First-principles data

- MoCl4* dissociation to MoCl3* + Cl* at the (110) surface of molybdenum: rev-vdW-DF2 (remark: the barrier may be too low, as DFT didn't follow the whole path; it probably has a faster way to split) Mo-Cl distance in the transition state (breaking bond) 3.28 Å, magnitude of the transition state's imaginary frequency (rigid slab) 87 cm-1, net Bader charge on the adsorbate in the transition state -1.75 e, zero-point correction to the forward barrier -0.01 eV
- dissociation of Mo(HCl)(NH)Cl4* into Mo(NH)Cl4* and HCl* on Mo/N-terminated β-Mo2N(001): rev-vdW-DF2 Mo-Cl distance in the transition state (breaking bond) 2.97 Å, magnitude of the transition state's imaginary frequency (rigid slab) 56 cm-1, net Bader charge on the adsorbate in the transition state -1.48 e, zero-point correction to the forward barrier 0.02 eV
- reaction MoCl4* + Si* → MoCl3* + SiCl* on Si-terminated hexagonal MoSi2(10-11): rev-vdW-DF2 (remark: the surface itself rearranges) Mo-Cl distance in the transition state (breaking bond) 2.90 Å, Cl-Si distance in the transition state (forming bond) 3.14 Å, magnitude of the transition state's imaginary frequency (rigid slab) 40 cm-1, net Bader charge on the adsorbate in the transition state -1.49 e, zero-point correction to the forward barrier -0.02 eV